Computed values

rev-vdW-DF2 run on breakdown of CCO already adsorbed on ruthenium (10-15) into CO* and adsorbed C finished: length of the breaking C-C bond at the TS = 1.89 Å, transition-state imaginary-mode wavenumber with immobile slab atoms, sign dropped = 447 cm⁻¹, net atomic Bader charges summed over the adsorbate in the transition state = -0.89 e, E_ZPE(TS) − E_ZPE(IS) = -0.06 eV